YGa$_{4}$ScN$_{6}$ (C2/m) by DFT-r2SCAN → conduction-band effective mass 0.17 m_0
SrLa5In6 (Immm), (100) surface, 8.3 Å film by DFT-HSE06 → DOS within ~0.2 eV of E$_{F}$ 0.740 states/eV per atom
ordered ScSbSe$_{1.5}$Te$_{1.5}$ (Cm), two-dimensional structure, 1 layer by rev-vdW-DF2 (remark: doubtful) → conduction band minimum below the vacuum level 4.31 eV
Ba$_{7}$Bi$_{3}$O$_{2}$ (I4/mmm), tin substituting for bismuth (9-fold site), 1 in 6 by DFT-r2SCAN → DOS within ~0.4 eV of E$_{F}$ 0.349 states/eV per atom